compound & symmetry & system & method & remark & result \\
\hline
monoclinic K4Co7O16 & P21, no. 4 & - & r2SCAN+rVV10 & - & largest spin moment on one atom 2.717 μB \\
Ba2NiP2 & I4/mmm & - & mTASK & - & largest spin moment on one atom 1.187 μB \\
monoclinic K3CeP2S8 & P21/c, no. 14 & - & PBEsol+SOC & - & largest spin moment on one atom 0.863 μB; largest orbital moment on one atom, in size 0.923 μB \\
trigonal SrAgFeF6 & P-31c, no. 163 & - & PBE+U & - & largest spin moment on one atom 4.430 μB \\
Sr2RuAlO6 & Fm-3m & - & BEEF-vdW & not the ground state & largest spin moment on one atom 1.861 μB \\
CdMoF6 & R-3 & +1.6% biaxial strain in the (0001) plane & r²SCAN & - & largest spin moment on one atom 1.282 μB \\
monoclinic chromium(V) fluoride & C2/m, no. 12 & same cell size and shape as MoF5 & r2SCAN+D3(BJ) & - & largest spin moment on one atom 1.047 μB \\
monoclinic SrCuCrS3 & P21/m, no. 11 & all spins aligned parallel & vdW-DF2 & - & largest spin moment on one atom 2.883 μB \\
Mn4Ir3PtSn4 & P-43m & spins tetrahedral & BLYP & - & largest spin moment on one atom 3.472 μB; energy relative to the parallel start -72.84 meV per Mn atom; density of states within about 0.4 eV of the Fermi level 0.693 states/eV per atom \\
tetragonal Sr2CuSO6 & I4/m, no. 87 & - & r²SCAN & - & largest spin moment on one atom 0.619 μB \\
CrAsSe & Pca21 & spins up-up-down-down & PBEsol+SOC & - & largest spin moment on one atom 2.832 μB; largest orbital moment on one atom, in size 0.010 μB; energy relative to the parallel start 62.12 meV per Cr atom \\
monoclinic KCuGaF6 & C2, no. 5 & - & SCAN0 & - & largest spin moment on one atom 0.871 μB; median energy of the optical transitions 20.92 eV \\